Calculated properties

S2Se2TiZr (space group P-3m1) by rev-vdW-DF2 => average volume per atom 22.0 A^3/atom